Computed values

| Formula | Case | Method | Remark | Reaction energy ΔE for taking up the ligand [eV] |
|---|---|---|---|---|
| glassy ZrF₄ | reaction ZrH2* + F* + SiH4(g) → ZrH3* + SiH3F(g) at a top Zr atom (originally bonded to 6 F), 1.39 nm² cell | HSE06-D3(BJ)//r2SCAN+rVV10 | not checked against measurements; one site of one small amorphous model | 0.64 |
| bare bixbyite Y2O3(111) | reaction YCl3* + NH3(g) → YCl3(NH3)* at a top Y atom (originally bonded to 5 O), 1.94 nm² cell | rev-vdW-DF2//r2SCAN+rVV10 | not checked against measurements; a state may be metastable | -0.35 |